DFT results

Task: estimate the PET-OMat-S (machine-learned potential) result for Sb$_2$Ga$_3$AlP$_6$ (P1).
Answer: Voigt–Reuss–Hill shear modulus 33.38 GPa, aggregate Young's modulus Y (VRH) 83.50 GPa, Poisson's ratio (Voigt–Reuss–Hill average) 0.251, speed of sound (longitudinal, polycrystalline) 4.924 km s⁻¹, aggregate shear-wave velocity V$_S$ 2.839 km s⁻¹ and elastic-constant Debye temperature T$_D$ 333.7 K

Task: estimate the rigid-ion Morse (force field) result for Al$_2$ZrO$_5$ (Cmcm).
Answer: Voigt–Reuss–Hill shear modulus 76.11 GPa, aggregate Young's modulus Y (VRH) 202.7 GPa, Poisson's ratio (Voigt–Reuss–Hill average) 0.331, speed of sound (longitudinal, polycrystalline) 8.509 km s⁻¹, aggregate shear-wave velocity V$_S$ 4.273 km s⁻¹ and elastic-constant Debye temperature T$_D$ 637.5 K

Task: estimate the MACE-MPA-0 (machine-learned potential) result for RuRhCo$_2$ (P2/m).
Answer: Voigt–Reuss–Hill shear modulus 54.41 GPa, aggregate Young's modulus Y (VRH) 150.9 GPa, Poisson's ratio (Voigt–Reuss–Hill average) 0.387, speed of sound (longitudinal, polycrystalline) 5.380 km s⁻¹, aggregate shear-wave velocity V$_S$ 2.308 km s⁻¹ and elastic-constant Debye temperature T$_D$ 329.6 K

Task: estimate the PET-OMat-S (machine-learned potential) result for Au$_2$CuSn$_3$ (Cm).
Answer: Voigt–Reuss–Hill shear modulus 24.98 GPa, aggregate Young's modulus Y (VRH) 67.45 GPa, Poisson's ratio (Voigt–Reuss–Hill average) 0.350, speed of sound (longitudinal, polycrystalline) 3.280 km s⁻¹, aggregate shear-wave velocity V$_S$ 1.576 km s⁻¹ and elastic-constant Debye temperature T$_D$ 187.2 K

Q: What does MACE-MPA-0 (machine-learned potential) give for CaZrNi$_6$Si$_4$ (P6/mmm)?
A: The Voigt–Reuss–Hill shear modulus is 80.73 GPa, the aggregate Young's modulus Y (VRH) is 201.9 GPa, the elastic stiffness c11 is 221.0 GPa, the elastic stiffness c12 is 70.80 GPa, the elastic stiffness c13 is 88.32 GPa and the elastic stiffness c33 is 292.3 GPa.

Q: What does RPBE give for alpha-Sn?
A: The Voigt–Reuss–Hill shear modulus is 20.03 GPa, the aggregate Young's modulus Y (VRH) is 49.74 GPa, the elastic stiffness c44 is 24.84 GPa, the aggregate shear-wave velocity V$_S$ is 1.975 km s⁻¹ and the elastic-constant Debye temperature T$_D$ is 193.3 K.
Measurements on Sn (Fd-3m) find a C44 of 36.2 GPa (gray tin) and a Debye temperature of 210 K (gray, calorimetric, low-temperature limit). Measurements on Sn (I41/amd) find a transverse speed of sound of 1.67 km/s (293 K, isotropic solid). Measurements on Sn (β, I41/amd) find a shear modulus of 18.4 GPa (293 K) and a Young's modulus of 50 GPa.

Task: estimate the PET-OMat-S (machine-learned potential) result for hexagonal PrRu3C2 (No. 191).
Answer: Voigt–Reuss–Hill shear modulus 131.0 GPa, aggregate Young's modulus Y (VRH) 332.3 GPa, elastic stiffness c11 442.6 GPa, elastic stiffness c12 153.1 GPa, elastic stiffness c13 119.6 GPa and elastic stiffness c33 486.7 GPa

Task: estimate the MACE-MPA-0 (machine-learned potential) result for In$_5$AlP$_6$ (Cm).
Answer: Voigt–Reuss–Hill shear modulus 31.31 GPa, aggregate Young's modulus Y (VRH) 82.19 GPa, Poisson's ratio (Voigt–Reuss–Hill average) 0.313, calculated Vickers hardness (empirical relation) 4.727 GPa, speed of sound (longitudinal, polycrystalline) 5.195 km s⁻¹ and aggregate shear-wave velocity V$_S$ 2.712 km s⁻¹

Task: estimate the MACE-MPA-0 (machine-learned potential) result for BaPbNb$_2$O$_6$ (Fm$\bar{3}$m).
Answer: Voigt–Reuss–Hill shear modulus 56.48 GPa, aggregate Young's modulus Y (VRH) 152.3 GPa, elastic stiffness c11 274.1 GPa, elastic stiffness c12 113.2 GPa, elastic stiffness c44 44.43 GPa and Poisson's ratio (Voigt–Reuss–Hill average) 0.348

Q: What does PET-OMat-S (machine-learned potential) give for HfSnW$_2$N$_4$O$_4$ (Cm)?
A: The Voigt–Reuss–Hill shear modulus is 63.51 GPa, the aggregate Young's modulus Y (VRH) is 171.5 GPa, the Poisson's ratio (Voigt–Reuss–Hill average) is 0.350, the speed of sound (longitudinal, polycrystalline) is 5.989 km s⁻¹, the aggregate shear-wave velocity V$_S$ is 2.877 km s⁻¹ and the elastic-constant Debye temperature T$_D$ is 398.1 K.

Task: estimate the PET-MAD-S 1.6 (machine-learned potential) result for HfZr$_6$CN$_6$ (Cm).
Answer: Voigt–Reuss–Hill shear modulus 141.6 GPa and aggregate Young's modulus Y (VRH) 346.2 GPa

Q: What does DFT-PBEsol give for cubic SrSnO$_3$?
A: The Voigt–Reuss–Hill shear modulus is 102.4 GPa, the aggregate Young's modulus Y (VRH) is 253.1 GPa, the elastic stiffness c11 is 323.2 GPa, the elastic stiffness c12 is 77.72 GPa and the elastic stiffness c44 is 90.73 GPa.